At the r2SCAN level, Mg$_{2}$NSc$_{6}$ [Fm-3m] shows a root-mean-square Fermi velocity of 2.00 10⁵ m/s, a plasma frequency along a of 1.81 eV, a plasma frequency along b of 1.81 eV and a plasma frequency along c of 1.81 eV.
According to r2SCAN, PbTaS2 [P63/mmc] has a root-mean-square Fermi velocity of 7.44 10⁵ m/s, a plasma frequency along a of 5.14 eV, a plasma frequency along b of 5.14 eV and a plasma frequency along c of 2.69 eV.